DFT results

TiCu2N2 [#164] was studied in DFT-LDA, where its bulk modulus equals 216 GPa. Within GW (G₀W₀@r²SCAN), AlGaInN3 [#115] (Pmm2 order with 40% unlike pairs) (remark: doubtful: a label or description may not fit the structure that was computed) is found to have a calculated band gap of 2.2 eV. Within HSE12s, Co2Ti2SiGe [#26] (Pmc21 order with 67% unlike pairs) is found to have a calculated band gap of 0.0 eV. SrScNi2Ga2 [P-3m1] was studied in GGA-PBEsol, where its volume equals 19 Å³ per atom.